Calculated properties

cesium silver bismuth chloride double perovskite by SCAN+rVV10 → effective mass of electrons 0.37 m_0
Cu2HgS2Te2Zr (#5) by DFT (PBEsol) (remark: doubtful: the gap is so narrow that the bands may be inverted) → effective mass of electrons 0.32 m_0
C16H28N2S2Zn (#5) by rVV10 → effective mass of electrons 2.78 m_0
BiCd2PRb2 (#99) by r2SCAN meta-GGA (remark: doubtful: the gap is so narrow that the bands may be inverted) → effective mass of electrons 0.17 m_0
O4SrU (#166) by HSE06 hybrid DFT (remark: doubtful) → effective mass of electrons 3.22 m_0
RbLiH2Br2Cl2 (C2), -2.4% uniaxial strain along [010] by HSE06 hybrid DFT → effective mass of electrons 0.43 m_0
Al2BaGa2O7 (#176), under an applied pressure of 4.5 GPa by AM05 → effective mass of electrons 0.37 m_0
C8H6I4 (#2), under an applied pressure of 6 GPa by DFT-LDA → effective mass of electrons 1.53 m_0
C20H8N2S4 (P21), at 3 GPa by rVV10 → effective mass of electrons 6.46 m_0
Ga4BP5 (R3m) by HSE06 hybrid DFT → effective mass of electrons 0.24 m_0
Mg2O6PbZr (#146), (0001)-plane biaxial strain: +3%, cell clamped out of plane by DFT (PBEsol) → effective mass of electrons 0.48 m_0
Be2HgSTe4Zn2 (#1) by HLE16 → effective mass of electrons 0.23 m_0